Computed values

When K2Na2TiTe4 (space group C222) is calculated with PET-MAD-S 1.6 (machine-learned potential) (remark: without LO-TO splitting), the ω_max(Γ) is 284 cm⁻¹.
When Rb2NbSeBr3F2 (space group Fmm2) is calculated with DFT-r2SCAN (remark: without LO-TO splitting), the ω_max(Γ) is 617 cm⁻¹.
When Pd₃In (space group Pm3̄m) (uniaxially strained by +1.6% along [110]) is calculated with rev-vdW-DF2 (remark: without LO-TO splitting), the ω_max(Γ) is 198 cm⁻¹.
We ran DFT-r2SCAN on KAg₂YCl₆ (space group R3̄) (using the KAg₂BiCl₆ cell parameters) (remark: without LO-TO splitting) and found that its ω_max(Γ) is 250 cm⁻¹.
We ran r2SCAN+D3(BJ) on H3BOF4 (space group P-1) (remark: without LO-TO splitting) and found that its ω_max(Γ) is 3278 cm⁻¹.
When NaLi2BiI6 (space group R3) (-1.5% biaxial strain in the (0001) plane) is calculated with DFT-PBEsol (remark: without LO-TO splitting), the ω_max(Γ) is 230 cm⁻¹.
We ran r2SCAN+D3(BJ) on IBrCl2 (space group P-1) (at 4 GPa) (remark: without LO-TO splitting) and found that its ω_max(Γ) is 320 cm⁻¹.
We ran DFT-PBEsol on CePdAs (space group P6₃/mmc) (remark: without LO-TO splitting) and found that its ω_max(Γ) is 231 cm⁻¹.
We ran DFT-r2SCAN on Na2HgSiSe4 (space group I-42m) (remark: without LO-TO splitting) and found that its ω_max(Γ) is 430 cm⁻¹.
When MoAl (space group P4/nmm) is calculated with DFT-r2SCAN (remark: without LO-TO splitting), the ω_max(Γ) is 366 cm⁻¹.
We ran PET-OMAD-S (machine-learned potential) on Ca₃Cd₂Cu₂As₄ (space group P3̄m1) (using the Ca₃Mg₂Cu₂As₄ cell parameters) (remark: without LO-TO splitting) and found that its ω_max(Γ) is 235 cm⁻¹.
When LaInS₂ (space group R3̄m) is calculated with DFT-PBEsol (remark: without LO-TO splitting), the ω_max(Γ) is 234 cm⁻¹.